MACE-MPA-0 (machine-learned potential) gives the neutral Ca self-interstitial in Ca2CuN2 in I4/mmm (25-atom supercell, referenced to the pure elements) an E_form of 1.02 eV.
MACE-MPA-0 (machine-learned potential) gives TiSiC2 in P-4m2 a C44 of 61.03 GPa and a VRH Poisson's ratio of 0.373.
r2SCAN+SOC gives Au substituting for Pd (next to 10 Pd and 2 Sn) in Pd5Sn in R32 (1 in 20) a D(E) averaged from about 0.4 eV below to about 0.4 eV above EF of 0.633 states/eV per atom.
PBE0 gives FrLi3S2 in P-3m1 a calculated band-gap energy of 4.21 eV.
rVV10 gives As substituting for Te (site 7 of 8) in NbWMo2Te8 in Pm (1 in 32) a substitutional energy of 0.39 eV.
SevenNet-0 (machine-learned potential) gives Ir2Ni8Zn in C2/m (remark: without LO-TO splitting) a highest optical phonon frequency at Γ of 249 cm⁻¹.
DFT-r2SCAN predicts that the (100) surface of BaAg2GaGe in P4/nmm (6.8 Å film) has a surface formation energy of 0.79 J/m².
DFT-PBEsol gives Nb substituting for Cd in CdAs2 in I4122 (1 in 8) a total spin magnetic moment of the cell of 1.008 μ_B and a maximum spin magnetic moment on a single atom of 0.648 μ_B.
optB88-vdW gives Cd substituting for Ca in CaSc2Pt3 in P4/mmm (1 in 4) a D(E) averaged from about 0.4 eV below to about 0.4 eV above EF of 0.489 states/eV per atom.
SevenNet-0 (machine-learned potential) gives the neutral Zr self-interstitial in Zr4AlC3 in P63/mmc (48-atom supercell, referenced to the pure elements) an E_form of 0.46 eV.
DFT-HSE06 gives the (001) surface of Ca2NF in Fd-3m (7.4 Å thick film) a calculated direct band gap of 2.025 eV.
DFT-HSE06 gives ScNaNbVO7 in P1 a calculated band-gap energy of 4.82 eV.
N12 gives ordered Co3Al1.5Ga2.5 in Pm a calculated band-gap energy of 0.00 eV.
vdW-DF2 predicts that the (100) surface of PbCdSnTe3 in Imm2 (6.6 Å film) has a work function φ of 4.85 eV.
DFT-PBEsol predicts that NaLiC2N2 in Pmc21 has a mean separation ⟨d⟩ between sodium and its 4 closest neighbors of 2.433 Å.
optB88-vdW gives the (110) surface of Mg2Sc2Pd in I4/mmm (4.6 Å thick film) a work function φ of 2.79 eV.
r2SCAN+SOC predicts that Ag4BiSb in F-43m has a D(E) averaged from about 0.4 eV below to about 0.4 eV above EF of 0.379 states/eV per atom.
DFT-HSE06 predicts that the (10-10) surface of ZrCu2Ga in P63/mmc (10.8 Å thick film) has a calculated band-gap energy of 0.00 eV.
vdW-DF3-opt1 predicts that the (100) surface of BaSrW2O8 in I-4m2 (7.8 Å thick film) has an IP of 7.38 eV.
DFT-r2SCAN predicts that neutral antisite Y on the Ag sublattice in YAgS2 in P3m1 (36-atom supercell, referenced to the pure elements) has an E_form of -1.08 eV.
DFT-r2SCAN gives a neutral vacant Se site in AgCu2SnSe4 in I-42m (32-atom supercell, referenced to the pure elements) an E_form of 1.58 eV.
DFT-HSE06 predicts that the (110) surface of RuRhPt2Al4 in P4mm (4.3 Å thick film) has a work function φ of 4.89 eV.
TASK predicts that Mo at the Ti position in ScHfTi2Sb2 in I4mm (1-in-10 replacement) has a D(E) averaged from about 0.4 eV below to about 0.4 eV above EF of 0.652 states/eV per atom.
DFT-PBEsol predicts that Mo6Ni7 in R-3m has a formation energy from the elements of -0.06 eV atom⁻¹.